* hexagonal Sc4SnC2Sb (P-6m2): r2SCAN meta-GGA resistivity times mean free path along worst axis 196 ×10⁻¹⁶ Ω m²
* C14H14BrF3O2 (P-1): HSE06 hybrid DFT calculated band gap 4.78 eV
* monoclinic U2NpN6 (C2/m): r2SCAN meta-GGA electrons per atom (filled shells, U 6d) 1.8, band centre from the valence band top (filled shells, U 6d) -4.21 eV, electrons per atom (filled shells, U 5f) 2.6, band centre from the valence band top (filled shells, U 5f) -2.25 eV, electrons per atom (filled shells, Np 6d) 1.7, band centre from the valence band top (filled shells, Np 6d) -4.12 eV
* monoclinic thallium(III) chloride (C2/m): r²SCAN+rVV10 electron mass within layers 0.62 m_e, electron density of states mass 0.55 m_e, effective density of conduction states at 300 K 1e+19 per cm³, distance to the next conduction band 0.56 eV, hole mass 3.2 m_e, hole mass within layers 4.7 m_e